Simulation summary

| Compound | Symmetry | System | Theory | Remark | Result |
|---|---|---|---|---|---|
| amorphous InGaZnO4 of low density (5.24 g/cm³) | - | Zn atom (bonded to 4 O; to 5 O without the defect; 2.46 Å from the defect) at an O vacancy (charge 0; the missing O was bonded to 1 In, 1 Ga and 2 Zn; nearest metals Ga at 1.5 Å, In at 1.9 Å, Zn at 2.4 Å, Zn at 2.5 Å and Zn at 3.6 Å) | DFT-r2SCAN | such values missed their lab check; a learned potential made the glass | ⁶⁷Zn quadrupole coupling constant (C_Q) -7.9 MHz; EFG asymmetry parameter η 0.77 |
| bimolecular gas-phase insertion step SiH2 + SiH3CH3 → CH3SiH2SiH3 | - | - | transition-state theory with Eckart tunneling on ωB97M-V//ωB97X-D3(BJ) | this method missed its lab check on rates; in ωB97M-V at 300 °C it's limited by collisions, so only an upper bound; overstated, as the saddle lies below the reactants; may be far slower at low pressure | decadic logarithm of the fraction of reactive collisions in the infinite-pressure limit at 100 °C 0.0; decadic logarithm of the fraction of reactive collisions in the infinite-pressure limit at 200 °C 0.0; decadic logarithm of the fraction of reactive collisions in the infinite-pressure limit at 300 °C -0.1; decadic logarithm of the fraction of reactive collisions in the infinite-pressure limit at 400 °C -0.3 |
| alpha-aluminum(III) oxide | No. 167 | Hf-for-Al substitution, electrically neutral, paramagnetic with 1 unpaired e⁻ | DFT-HSE06 | the force constants are rough | on-site IFC of Hf (softest axis) 19.3 eV/Å²; on-site force constant of Hf along the intermediate principal axis 29.1 eV/Å²; largest eigenvalue of the on-site force-constant matrix of Hf 33.4 eV/Å² |
| Cr + Os system (two neutral atoms in free space) | - | lowest state found, head-on (180° c.m. scattering), c.m. energies | scalar-relativistic MP2 | not checked against measurements; lacks spin-orbit coupling, which matters here | internuclear separation at closest approach for E = 100 eV 1.039 angstrom |
| CaGe | No. 63 | geometry optimized at the r²SCAN level, axis convention c < a < b | LAK | - | ballistic-limit conductance per cross-sectional area, current crossing the (001) plane 0.286 ×10¹⁵ S/m²; ballistic-limit conductance per cross-sectional area, current crossing the (100) plane 0.208 ×10¹⁵ S/m²; ballistic-limit conductance per cross-sectional area, current crossing the (010) plane 0.148 ×10¹⁵ S/m²; ballistic-limit conductance per cross-sectional area, current crossing the (110) plane 0.208 ×10¹⁵ S/m²; ballistic-limit conductance per cross-sectional area, current crossing the (101) plane 0.262 ×10¹⁵ S/m²; ballistic-limit conductance per cross-sectional area, current crossing the (011) plane 0.273 ×10¹⁵ S/m² |
| hexafluoroacetylacetone (enol) adsorbed on bare Cu(111) | - | molecular adsorbate, areal density 1.14 nm⁻² | rev-vdW-DF2 | the same calculation in r2SCAN+rVV10 missed its lab check | E_ads (negative for stable adsorption) -0.28 eV |
| Si(100)-(2×1):H with one H bonded to each Si of every dimer | - | gain peak (mostly the rock of CH3 bonded to N; the lower in wavenumber of 2 such) in the infrared difference spectrum (after less before, reacting groups only, field normal to the surface, 20 cm-1 line width) of the step Si-H* + Hf(NEtMe)4 → Si-NEtMe* + HfH(NEtMe)3, cell area 1.2 nm² | r²SCAN+rVV10 | the product may have lower forms | harmonic vibrational wavenumber ν̃ 1139 cm^-1 |
| titanium | No. 194 | alternating A- and B-type close-packed steps on the (0001) surface, stepped (01-19) face without reconstruction, monolayer steps, 11.3 Å terrace width, two alternating step edges averaged | RPBE on rescaled PBEsol geometries | the same calculation in r2SCAN+rVV10 missed its lab check | E_step per period along the step 199 meV; step line energy 67.1 meV/Å |